NbMoB4(11-20) surface (P6/mmm), 7.7 Å film | PBE | work function: 5.1 eV